{"formula": "Ca2Sr2P2O", "sg": "I4/mmm, tetragonal", "xc": "DFT (r2SCAN)", "electric field gradient (EFG) V_zz at strontium nuclei [×10²¹ V/m²]": -2.83, "asymmetry parameter η of the Sr EFG tensor": 0.00, "size of the Sr NMR quadrupolar coupling C_Q [MHz]": 20.9, "highest Sr NQR frequency [MHz]": 3.48, "electric field gradient (EFG) V_zz at calcium nuclei [×10²¹ V/m²]": -5.94, "asymmetry parameter η of the Ca EFG tensor": 0.03}